Relaxed structures from a DFT study of W on Si's site near the interface of SiO2 on Si(001) (model 3)

They can include metastable forms and reference structures, such as a clean host or a free molecule. Learned potentials proposed many of the starting structures, and made any amorphous part.

A periodic cell (H6O69Si132W), relaxed in r2SCAN:
208
Lattice="10.8886 0 0 0 10.8886 0 0.5359 0.1607 30.0152" pbc="T T T"
O 2.947 7.909 0.056
O 8.332 2.667 0.243
Si 4.221 8.871 0.382
Si 4.435 4.03 0.569
Si 1.7 6.965 0.59
Si 1.266 1.414 0.73
Si 7.272 1.497 0.731
Si 9.215 9.066 0.737
Si 9.44 3.737 0.827
Si 7.552 7.306 0.771
O 3.691 10.332 0.827
Si 2.829 5.28 1.841
Si 0.179 8.176 1.943
Si 2.8 0.201 1.995
Si 5.721 2.74 2.027
Si 8.389 5.477 1.984
Si 5.675 8.029 1.99
Si 8.309 10.783 2.08
Si 10.887 2.616 2.229
Si 4.232 6.651 3.269
Si 1.52 9.563 3.312
Si 4.258 1.43 3.366
Si 1.49 4.043 3.358
Si 7.016 4.13 3.392
Si 9.771 6.782 3.372
Si 6.849 9.523 3.4
Si 9.614 1.211 3.529
Si 2.893 8.121 4.612
Si 2.87 2.733 4.742
Si 5.586 5.411 4.74
Si 8.308 8.143 4.687
Si 8.302 2.702 4.771
Si 0.188 5.422 4.755
Si 0.176 10.813 4.8
Si 5.549 10.908 4.756
Si 1.516 1.343 6.101
Si 6.927 1.363 6.122
Si 4.231 4.075 6.116
Si 9.697 4.051 6.101
Si 1.552 6.806 6.069
Si 6.954 6.795 6.079
Si 4.198 9.49 6.055
Si 9.658 9.472 6.11
Si 8.315 5.416 7.434
Si 0.153 8.124 7.443
Si 5.585 8.165 7.434
Si 2.856 10.851 7.442
Si 0.156 2.696 7.471
Si 5.578 2.714 7.477
Si 2.886 5.454 7.465
Si 8.311 10.878 7.455
Si 4.208 1.344 8.796
Si 9.667 1.346 8.838
Si 1.522 4.067 8.811
Si 6.958 4.075 8.822
Si 4.242 6.814 8.836
Si 9.683 6.763 8.797
Si 1.486 9.505 8.811
Si 6.93 9.531 8.809
Si 8.302 8.135 10.122
Si 2.883 2.711 10.175
Si 8.304 2.718 10.203
Si 5.611 5.442 10.184
Si 11.039 5.407 10.165
Si 2.856 8.174 10.188
Si 5.56 10.91 10.163
Si 11.031 10.864 10.187
Si 1.526 1.345 11.529
Si 4.254 4.077 11.543
Si 1.51 6.76 11.525
Si 6.974 6.805 11.543
Si 9.632 9.483 11.497
Si 4.201 9.578 11.537
Si 6.884 1.387 11.552
Si 9.687 4.078 11.558
Si 10.966 8.078 12.837
Si 5.59 8.213 12.828
Si 8.22 10.832 12.813
Si 11.069 2.7 12.875
Si 2.917 5.44 12.9
Si 8.333 5.447 12.933
Si 5.573 2.767 12.995
Si 2.861 10.919 12.96
Si 9.6 1.305 14.073
Si 1.434 9.429 14.134
Si 1.57 4.052 14.243
Si 4.286 6.884 14.215
Si 9.668 6.791 14.345
Si 6.894 9.522 14.268
Si 4.21 1.41 14.393
Si 6.975 4.157 14.356
Si 10.889 10.75 15.391
Si 8.386 2.672 15.538
Si 2.816 8.169 15.528
Si 11.108 5.391 15.606
Si 5.772 5.761 15.667
Si 8.268 8.197 15.659
Si 5.589 10.904 15.69
Si 3.056 2.974 15.774
O 1.071 0.897 16.081
Si 10.113 3.647 16.795
Si 7.273 1.158 16.942
Si 4.223 4.634 16.883
Si 1.792 6.565 16.911
Si 3.997 9.635 16.89
Si 9.412 9.765 16.921
Si 0.825 2.006 17.239
O 2.342 2.601 17.263
Si 6.908 7.145 17.273
O 3.018 5.612 17.443
O 8.352 10.912 17.452
H 3.082 10.57 17.603
O 6.768 2.015 18.237
O 5.022 4.018 18.161
H 9.7 4.024 18.159
O 1.075 7.212 18.223
O 9.999 9.005 18.251
Si 5.36 8.549 18.397
O 11.188 1.191 18.535
Si 6.321 3.421 18.904
O 7.559 4.479 18.938
O 9.557 6.451 18.974
Si 10.619 7.686 18.975
Si 7.977 6.049 19.155
O 5.96 9.841 19.241
O 4.747 7.533 19.543
Si 10.909 1.241 20.124
O 5.853 3.131 20.405
O 9.319 1.19 20.485
O 11.04 8.137 20.471
O 0.668 2.618 20.635
O 7.694 6.379 20.735
Si 5.63 10.423 20.725
O 4.645 0.813 20.768
O 0.691 10.788 20.755
O 3.254 2.997 21.007
Si 4.533 7.69 21.15
Si 4.709 2.364 21.241
O 1.565 4.987 21.378
Si 10.92 9.455 21.405
O 7.023 10.91 21.355
Si 1.768 3.368 21.543
O 3.004 7.293 21.496
O 4.895 9.225 21.543
Si 8.58 0.272 21.614
O 9.337 9.73 21.64
O 5.485 6.706 21.997
Si 6.992 6.161 22.191
Si 2.281 6.097 22.314
O 6.98 4.595 22.629
O 5.2 2.55 22.776
O 0.762 9.196 22.813
O 8.725 1.003 23.038
O 1.493 2.838 23.041
O 3.418 5.271 23.117
O 1.265 6.705 23.409
O 7.683 7.017 23.381
Si 6.199 3.54 23.59
H 1.956 3.231 23.789
Si 0.623 8.079 23.97
O 9.976 7.809 24.304
O 7.213 2.618 24.441
Si 8.063 1.238 24.487
O 5.323 4.41 24.64
Si 3.88 5.119 24.647
Si 8.524 7.299 24.742
O 7.137 10.852 24.894
O 2.739 4.149 25.287
O 1.361 8.595 25.296
O 3.94 6.555 25.368
O 9.295 1.432 25.515
O 8.676 5.882 25.542
O 5.387 8.798 25.594
O 7.89 8.444 25.704
H 2.815 10.614 25.781
Si 6.78 9.645 25.965
O 0.743 2.645 26.136
Si 4.513 7.68 26.382
Si 2.142 9.469 26.405
Si 10.128 2.236 26.626
Si 2.017 3.523 26.587
O 9.346 3.627 26.941
Si 8.933 5.199 26.984
O 3.26 8.467 27.062
O 3.108 2.579 27.327
O 5.171 4.267 27.343
O 5.552 1.611 27.406
O 1.594 4.744 27.548
O 5.407 6.889 27.495
O 1.11 10.028 27.521
O 10.147 6.01 27.724
O 7.558 5.323 27.825
O 10.315 1.215 27.878
Si 4.598 2.853 27.887
Si 5.977 5.488 28.063
W 6.167 10.893 28.155
Si 0.551 5.467 28.543
Si 11.054 10.826 28.562
O 5.65 9.351 29.028
O 9.999 9.767 29.203
O 1.361 6.643 29.298
O 7.276 0.855 29.429
H 7.751 7.212 29.369
O 4.569 2.999 29.502
O 10.91 4.367 29.593
O 5.702 5.361 29.668
O 1.038 0.458 29.817
H 2.365 2.594 29.848

A periodic cell (H6O69Si132W), relaxed in r2SCAN:
208
Lattice="10.8886 0 0 0 10.8886 0 0.5359 0.1607 30.0152" pbc="T T T"
O 8.154 2.814 0.016
O 2.874 8.197 0.169
Si 6.885 1.76 0.274
Si 4.376 4.244 0.622
Si 1.694 7.108 0.609
Si 1.307 1.257 0.713
Si 9.317 3.737 0.747
Si 7.455 7.341 0.796
Si 9.206 8.985 0.773
Si 3.978 9.271 0.796
O 7.452 0.451 1.035
Si 2.774 5.414 1.869
Si 5.623 2.835 1.988
Si 8.301 5.471 1.979
Si 0.133 8.148 1.996
Si 2.805 10.896 2.028
Si 10.837 2.557 2.1
Si 5.598 8.12 2.053
Si 8.325 10.6 2.199
Si 4.24 1.388 3.301
Si 1.425 4.023 3.279
Si 4.197 6.699 3.321
Si 6.951 4.13 3.4
Si 9.715 6.733 3.383
Si 1.441 9.534 3.391
Si 9.58 1.218 3.499
Si 6.842 9.443 3.543
Si 2.831 2.702 4.669
Si 0.155 5.378 4.741
Si 2.844 8.122 4.673
Si 5.522 0.025 4.77
Si 8.263 2.699 4.752
Si 5.542 5.411 4.761
Si 8.3 8.071 4.768
Si 0.106 10.819 4.825
Si 1.485 1.344 6.089
Si 6.904 1.36 6.126
Si 4.177 4.045 6.089
Si 9.658 4.033 6.1
Si 1.506 6.77 6.079
Si 6.915 6.756 6.13
Si 4.165 9.503 6.078
Si 9.626 9.457 6.144
Si 5.553 8.164 7.449
Si 5.542 2.71 7.468
Si 11.016 2.686 7.468
Si 2.851 5.424 7.463
Si 8.289 5.387 7.459
Si 11.018 8.108 7.459
Si 2.819 10.859 7.451
Si 8.274 10.867 7.469
Si 4.183 1.341 8.799
Si 9.645 1.331 8.839
Si 1.49 4.052 8.818
Si 6.927 4.052 8.832
Si 4.211 6.795 8.83
Si 9.655 6.751 8.81
Si 1.466 9.495 8.817
Si 6.9 9.523 8.827
Si 8.28 8.127 10.133
Si 2.861 2.704 10.182
Si 8.282 2.7 10.206
Si 5.588 5.434 10.184
Si 11.017 5.399 10.171
Si 2.838 8.162 10.187
Si 5.535 10.907 10.17
Si 11.009 10.852 10.19
Si 1.507 1.333 11.531
Si 4.236 4.071 11.546
Si 1.494 6.752 11.525
Si 6.954 6.793 11.547
Si 9.615 9.473 11.504
Si 4.183 9.565 11.538
Si 6.869 1.374 11.557
Si 9.666 4.065 11.558
Si 10.957 8.07 12.838
Si 5.575 8.205 12.83
Si 8.208 10.825 12.819
Si 11.053 2.694 12.875
Si 2.903 5.439 12.9
Si 8.318 5.437 12.933
Si 5.564 2.763 12.992
Si 2.846 10.908 12.96
Si 9.589 1.3 14.079
Si 1.426 9.417 14.138
Si 1.559 4.049 14.237
Si 4.274 6.879 14.218
Si 9.663 6.779 14.34
Si 6.883 9.513 14.266
Si 4.204 1.401 14.383
Si 6.965 4.149 14.36
Si 10.887 10.746 15.389
Si 8.379 2.669 15.547
Si 2.813 8.167 15.538
Si 11.105 5.388 15.608
Si 8.272 8.194 15.645
Si 5.766 5.759 15.665
Si 5.583 10.9 15.683
Si 3.062 2.977 15.752
O 1.08 0.885 16.076
Si 10.119 3.637 16.793
Si 7.267 1.145 16.939
Si 4.222 4.628 16.88
Si 1.793 6.559 16.915
Si 4.001 9.635 16.896
Si 9.411 9.76 16.912
Si 0.844 2.005 17.223
O 2.358 2.601 17.244
Si 6.917 7.142 17.254
O 3.014 5.6 17.447
O 8.351 10.904 17.447
H 3.092 10.566 17.622
O 6.75 1.985 18.242
O 5.013 3.994 18.155
H 9.735 4.002 18.169
O 1.082 7.208 18.23
O 9.999 8.998 18.241
Si 5.395 8.56 18.384
O 0.349 1.207 18.538
Si 6.323 3.407 18.886
O 7.568 4.455 18.869
O 9.562 6.441 18.956
Si 10.618 7.682 18.968
Si 7.984 6.022 19.114
O 6.016 9.845 19.229
O 4.791 7.547 19.537
Si 10.946 1.254 20.121
O 9.35 1.205 20.448
O 5.883 3.153 20.405
O 11.024 8.14 20.466
O 4.679 0.826 20.722
O 0.695 2.622 20.668
O 7.696 6.301 20.701
Si 5.675 10.445 20.702
O 0.712 10.791 20.748
O 3.283 2.996 20.984
Si 4.578 7.721 21.139
Si 4.737 2.366 21.224
O 1.643 4.995 21.393
Si 10.93 9.463 21.396
O 7.053 10.954 21.353
O 3.049 7.321 21.48
O 4.937 9.257 21.53
Si 8.614 0.314 21.597
Si 1.814 3.375 21.55
O 9.354 9.763 21.653
O 5.535 6.754 21.999
Si 7.009 6.128 22.162
Si 2.358 6.118 22.312
O 6.929 4.584 22.653
O 5.198 2.525 22.771
O 0.783 9.197 22.796
O 8.792 1.088 22.998
O 1.573 2.865 23.062
O 3.518 5.35 23.141
O 7.78 6.958 23.318
O 1.332 6.712 23.401
Si 6.168 3.517 23.613
H 1.987 3.331 23.797
Si 0.68 8.078 23.951
O 10.046 7.763 24.299
O 7.208 2.603 24.445
Si 8.124 1.271 24.451
O 5.287 4.337 24.701
Si 3.924 5.202 24.691
Si 8.598 7.222 24.686
O 7.245 10.827 24.782
O 2.67 4.351 25.297
O 1.422 8.608 25.264
O 4.125 6.64 25.398
O 9.326 1.482 25.511
O 8.72 5.83 25.523
O 7.925 8.37 25.612
O 5.434 8.972 25.634
Si 6.92 9.621 25.823
H 2.718 10.711 25.837
O 0.749 2.714 26.181
Si 4.583 7.823 26.415
Si 2.113 9.505 26.412
Si 2.007 3.636 26.588
Si 10.138 2.264 26.661
O 9.338 3.642 27.007
Si 8.939 5.221 27.008
O 3.283 8.553 27.051
O 3.185 2.719 27.234
O 7.053 10.301 27.295
O 5.038 4.643 27.381
O 5.757 2.112 27.544
O 1.003 9.944 27.505
O 1.598 4.801 27.614
O 5.514 7.174 27.591
O 10.149 6.059 27.727
O 7.547 5.408 27.814
O 10.319 1.203 27.884
Si 4.57 3.191 27.901
Si 5.999 5.728 28.136
W 6.163 0.58 28.501
Si 0.553 5.559 28.582
Si 10.994 10.771 28.57
O 9.917 9.76 29.249
O 1.387 6.749 29.297
H 7.679 7.309 29.378
O 4.409 3.299 29.503
O 10.889 4.479 29.639
O 5.745 5.531 29.735
O 5.428 10.229 29.669
O 1.033 0.337 29.805
H 2.476 2.372 29.812

A periodic cell (H6O69Si132W), relaxed in r2SCAN:
208
Lattice="10.8886 0 0 0 10.8886 0 0.5359 0.1607 30.0152" pbc="T T T"
Si 3.784 9.573 0.169
O 8.279 2.667 0.278
Si 1.649 7.19 0.514
Si 4.42 4.215 0.609
Si 1.311 1.345 0.718
Si 9.451 3.713 0.828
Si 7.638 7.293 0.833
O 5.108 8.876 0.845
Si 9.195 9.116 0.771
Si 7.178 1.653 0.99
Si 2.842 5.512 1.813
Si 2.874 0.084 1.896
Si 8.455 5.465 2.027
Si 0.148 8.249 1.984
Si 5.838 8.083 2.08
Si 8.319 10.852 2.13
Si 0.073 2.626 2.189
Si 5.668 2.944 2.164
Si 4.258 1.417 3.312
Si 1.531 4.132 3.295
Si 4.268 6.78 3.287
Si 1.539 9.612 3.325
Si 9.805 6.81 3.408
Si 9.664 1.28 3.538
Si 7.042 4.241 3.491
Si 6.944 9.566 3.511
Si 2.909 8.194 4.642
Si 2.887 2.764 4.683
Si 5.571 0.075 4.771
Si 8.332 2.751 4.795
Si 0.234 5.449 4.763
Si 5.599 5.522 4.788
Si 8.374 8.166 4.757
Si 0.205 10.864 4.815
Si 1.539 1.407 6.098
Si 6.951 1.408 6.137
Si 4.248 4.104 6.092
Si 9.728 4.098 6.119
Si 1.585 6.843 6.081
Si 6.977 6.861 6.137
Si 9.712 9.516 6.145
Si 4.221 9.552 6.079
Si 0.176 2.734 7.485
Si 5.597 2.761 7.479
Si 2.909 5.474 7.465
Si 8.338 5.454 7.456
Si 0.192 8.156 7.466
Si 5.598 8.224 7.469
Si 2.873 10.911 7.451
Si 8.331 10.911 7.468
Si 4.231 1.388 8.805
Si 9.687 1.376 8.847
Si 1.543 4.1 8.823
Si 6.979 4.106 8.834
Si 4.261 6.838 8.841
Si 9.708 6.8 8.814
Si 1.519 9.543 8.823
Si 6.952 9.574 8.836
Si 8.319 8.162 10.137
Si 5.575 0.057 10.177
Si 2.899 2.74 10.187
Si 8.317 2.738 10.212
Si 11.056 5.432 10.175
Si 5.628 5.466 10.193
Si 2.876 8.195 10.195
Si 11.047 10.886 10.194
Si 1.541 1.364 11.534
Si 1.527 6.781 11.533
Si 9.651 9.505 11.509
Si 4.221 9.596 11.543
Si 6.901 1.408 11.567
Si 4.272 4.099 11.554
Si 9.703 4.095 11.564
Si 6.991 6.822 11.55
Si 10.979 8.09 12.843
Si 5.601 8.222 12.832
Si 8.234 10.845 12.825
Si 11.077 2.709 12.881
Si 2.926 5.453 12.907
Si 8.343 5.455 12.937
Si 5.581 2.779 13.005
Si 2.87 10.929 12.963
Si 9.612 1.315 14.088
Si 1.447 9.436 14.139
Si 1.58 4.054 14.245
Si 4.293 6.894 14.218
Si 9.681 6.793 14.345
Si 6.907 9.523 14.268
Si 4.217 1.413 14.399
Si 6.987 4.159 14.36
Si 10.895 10.744 15.398
Si 2.824 8.175 15.535
Si 8.388 2.674 15.555
Si 11.115 5.388 15.603
Si 5.769 5.75 15.659
Si 8.274 8.187 15.657
Si 5.595 10.896 15.684
Si 3.05 2.964 15.783
O 1.081 0.879 16.102
Si 10.124 3.646 16.799
Si 7.273 1.138 16.937
Si 4.22 4.624 16.879
Si 1.797 6.56 16.905
Si 4.015 9.63 16.899
Si 9.414 9.749 16.921
Si 0.821 1.994 17.249
O 2.338 2.592 17.276
Si 6.914 7.116 17.258
O 3.022 5.609 17.442
O 8.356 10.898 17.452
H 3.112 10.564 17.63
O 6.734 1.964 18.238
O 5.011 3.998 18.156
H 9.736 4.022 18.171
O 1.071 7.195 18.217
O 9.991 8.982 18.253
Si 5.376 8.515 18.389
O 11.154 1.177 18.535
Si 6.3 3.378 18.893
O 7.556 4.415 18.899
O 9.548 6.416 18.954
Si 10.608 7.653 18.963
Si 7.973 5.986 19.115
O 5.996 9.783 19.257
O 4.742 7.494 19.521
Si 10.873 1.203 20.124
O 5.82 3.09 20.394
O 9.286 1.143 20.51
O 11.026 8.086 20.465
O 0.621 2.579 20.645
O 4.633 0.753 20.737
O 7.675 6.271 20.699
Si 5.625 10.367 20.729
O 0.661 10.745 20.739
O 3.214 2.927 20.975
Si 4.528 7.63 21.128
Si 4.673 2.304 21.212
O 1.542 4.928 21.394
Si 10.904 9.406 21.391
O 6.997 10.864 21.403
Si 1.742 3.307 21.544
O 3.004 7.219 21.476
O 4.886 9.164 21.539
Si 8.563 0.21 21.635
O 9.319 9.667 21.632
O 5.476 6.632 21.966
Si 6.966 6.046 22.143
Si 2.288 6.033 22.311
O 6.927 4.492 22.619
O 5.138 2.473 22.758
O 0.758 9.151 22.794
O 1.481 2.756 23.035
O 8.729 0.896 23.083
O 3.417 5.187 23.108
O 7.701 6.889 23.31
O 1.307 6.669 23.421
Si 6.14 3.445 23.585
H 1.933 3.138 23.796
Si 0.627 8.033 23.95
O 9.979 7.714 24.239
O 7.144 2.499 24.424
Si 8.023 1.146 24.507
O 5.28 4.311 24.652
Si 3.827 5.007 24.651
Si 8.551 7.147 24.657
O 7.098 10.736 24.894
O 2.675 4.037 25.263
O 1.297 8.584 25.296
O 5.326 8.585 25.263
O 3.823 6.425 25.404
O 8.711 5.756 25.481
O 9.213 1.373 25.576
O 7.864 8.287 25.595
Si 6.682 9.384 25.686
H 2.707 10.657 25.694
O 0.682 2.609 26.183
Si 4.457 7.626 26.271
Si 2.106 9.496 26.358
Si 1.958 3.504 26.613
Si 10.069 2.195 26.669
O 3.287 8.523 26.941
O 9.287 3.583 26.994
Si 8.904 5.163 26.978
O 6.308 9.842 27.217
O 3.051 2.616 27.406
O 5.071 4.35 27.379
O 5.399 6.96 27.425
O 1.538 4.779 27.507
O 1.102 10.024 27.517
O 5.543 1.736 27.613
O 10.098 6.008 27.708
O 7.51 5.36 27.76
O 10.261 1.173 27.917
Si 4.529 2.938 27.989
Si 5.938 5.558 28.043
Si 0.518 5.501 28.533
Si 11.039 10.792 28.578
W 5.889 11.004 28.588
O 9.975 9.734 29.206
O 1.325 6.692 29.275
H 7.737 7.247 29.448
O 4.454 3.195 29.593
O 10.875 4.389 29.575
O 5.725 5.481 29.659
H 2.369 2.492 29.785
O 1.001 0.405 29.85
O 3.212 8.506 29.946
O 6.676 1.042 29.962

A periodic cell (H6O69Si132W), relaxed in r2SCAN:
208
Lattice="10.8886 0 0 0 10.8886 0 0.5359 0.1607 30.0152" pbc="T T T"
O 2.709 8.169 0.182
O 8.295 2.817 0.37
O 5.623 0.491 0.451
Si 7.128 1.633 0.626
Si 1.578 7.066 0.622
Si 3.81 9.308 0.612
Si 1.242 1.276 0.685
Si 4.374 4.198 0.673
Si 9.096 9.106 0.723
Si 7.414 7.396 0.754
Si 9.434 3.845 0.88
Si 2.795 5.463 1.892
Si 5.536 8.259 1.897
Si 8.242 0.029 1.967
Si 2.802 0.075 1.961
Si 8.313 5.584 1.996
Si 10.92 8.221 1.967
Si 5.67 2.851 2.053
Si 0.062 2.659 2.165
Si 4.214 1.441 3.304
Si 1.485 4.11 3.343
Si 4.195 6.832 3.264
Si 1.415 9.601 3.322
Si 6.823 9.631 3.343
Si 9.585 1.301 3.443
Si 6.962 4.229 3.404
Si 9.681 6.842 3.411
Si 2.82 8.207 4.633
Si 5.514 0.081 4.731
Si 2.847 2.763 4.701
Si 8.273 2.773 4.729
Si 0.141 5.464 4.739
Si 5.532 5.527 4.722
Si 8.237 8.232 4.679
Si 0.09 10.888 4.776
Si 4.157 9.565 6.048
Si 1.466 1.401 6.07
Si 6.898 1.427 6.087
Si 4.193 4.135 6.074
Si 9.657 4.101 6.089
Si 1.5 6.85 6.062
Si 6.904 6.876 6.079
Si 9.601 9.54 6.101
Si 8.261 0.049 7.445
Si 5.549 2.781 7.443
Si 2.842 5.491 7.445
Si 8.275 5.477 7.414
Si 5.531 8.227 7.434
Si 10.993 8.18 7.425
Si 2.81 10.918 7.426
Si 11.005 2.744 7.457
Si 4.178 1.405 8.77
Si 9.632 1.389 8.826
Si 1.486 4.108 8.799
Si 6.927 4.125 8.804
Si 9.647 6.813 8.784
Si 4.201 6.851 8.82
Si 1.453 9.552 8.791
Si 6.89 9.583 8.803
Si 5.522 0.072 10.148
Si 11.005 5.449 10.149
Si 8.266 8.178 10.112
Si 2.852 2.753 10.164
Si 8.271 2.76 10.188
Si 5.576 5.48 10.17
Si 2.818 8.211 10.17
Si 10.996 10.899 10.173
Si 1.499 1.374 11.513
Si 6.859 1.419 11.54
Si 4.229 4.108 11.535
Si 9.661 4.109 11.544
Si 1.482 6.792 11.511
Si 6.947 6.835 11.529
Si 9.605 9.513 11.49
Si 4.173 9.609 11.519
Si 10.941 8.101 12.829
Si 5.564 8.241 12.813
Si 8.195 10.861 12.807
Si 11.041 2.724 12.861
Si 2.89 5.47 12.888
Si 8.306 5.471 12.92
Si 2.833 10.942 12.946
Si 5.549 2.79 12.986
Si 9.582 1.323 14.072
Si 1.417 9.445 14.125
Si 1.55 4.068 14.226
Si 4.269 6.905 14.203
Si 6.96 4.17 14.346
Si 9.652 6.801 14.335
Si 6.874 9.537 14.259
Si 4.192 1.419 14.382
Si 10.872 10.759 15.387
Si 8.366 2.684 15.543
Si 2.802 8.186 15.52
Si 11.088 5.392 15.599
Si 5.755 5.769 15.65
Si 8.255 8.207 15.647
Si 5.567 10.907 15.687
Si 3.042 2.987 15.751
O 1.065 0.895 16.081
Si 10.106 3.64 16.798
Si 7.253 1.155 16.935
Si 4.21 4.64 16.867
Si 1.781 6.569 16.886
Si 3.993 9.626 16.905
Si 9.398 9.766 16.919
Si 0.83 2.003 17.239
O 2.34 2.612 17.246
Si 6.909 7.13 17.256
O 3.006 5.619 17.428
O 8.339 10.916 17.448
H 3.086 10.554 17.639
O 4.998 4.012 18.148
O 6.729 1.99 18.24
H 9.709 4.015 18.168
O 1.067 7.22 18.198
O 9.979 9.001 18.255
Si 5.372 8.517 18.393
O 0.354 1.18 18.551
Si 6.29 3.404 18.892
O 7.541 4.447 18.91
O 9.554 6.43 18.941
Si 10.61 7.672 18.955
Si 7.979 6.012 19.128
O 5.992 9.792 19.252
O 4.784 7.485 19.545
Si 10.94 1.18 20.133
O 5.821 3.126 20.4
O 9.342 1.099 20.451
O 11.043 8.085 20.459
O 0.665 2.548 20.707
O 7.731 6.296 20.727
Si 5.668 10.362 20.738
O 4.694 0.758 20.781
O 0.72 10.723 20.762
O 3.252 2.891 21.083
Si 4.584 7.623 21.153
Si 4.733 2.306 21.261
O 1.593 4.91 21.433
Si 10.956 9.386 21.415
O 7.061 10.835 21.385
O 3.067 7.195 21.509
Si 8.621 0.207 21.607
Si 1.772 3.289 21.61
O 4.934 9.16 21.557
O 9.379 9.668 21.683
O 5.542 6.641 22.004
Si 7.043 6.075 22.182
Si 2.361 6.004 22.345
O 7.027 4.517 22.657
O 5.268 2.47 22.787
O 0.818 9.101 22.809
O 8.801 0.983 23.007
O 1.483 2.782 23.115
O 3.495 5.14 23.122
O 7.761 6.934 23.359
O 1.405 6.638 23.477
Si 6.259 3.45 23.618
H 1.947 3.179 23.859
Si 0.718 8.006 23.992
O 10.077 7.668 24.306
Si 8.161 1.16 24.468
O 7.264 2.51 24.472
O 5.387 4.296 24.691
Si 3.955 5.029 24.657
Si 8.622 7.157 24.711
O 7.249 10.725 24.81
O 4.06 6.503 25.293
O 1.412 8.579 25.317
O 2.81 4.116 25.362
O 9.39 1.339 25.504
O 8.713 5.745 25.513
O 7.998 8.322 25.674
O 5.477 8.733 25.678
Si 6.903 9.502 25.825
H 2.919 10.512 25.939
O 0.864 2.561 26.194
Si 4.601 7.551 26.399
Si 2.217 9.347 26.491
Si 10.231 2.139 26.63
Si 2.15 3.421 26.666
O 9.435 3.524 26.927
Si 9.049 5.102 26.965
O 3.319 8.282 27.072
O 3.294 2.453 27.314
O 6.822 10.292 27.275
O 5.492 6.68 27.447
O 5.478 3.957 27.509
O 10.324 5.927 27.565
O 1.184 9.871 27.628
O 1.747 4.594 27.697
O 10.412 1.097 27.86
O 7.725 5.285 27.878
Si 6.131 5.336 28.115
Si 4.649 2.711 28.18
Si 0.647 5.438 28.538
W 6.078 0.459 28.636
Si 11.05 10.682 28.591
O 7.555 1.528 28.889
O 9.905 9.666 29.137
O 4.782 10.094 29.116
O 1.401 6.67 29.258
H 7.69 7.296 29.333
H 2.247 2.29 29.605
O 10.875 4.459 29.617
O 4.239 3.255 29.656
O 5.801 5.358 29.708
O 0.895 0.263 29.952
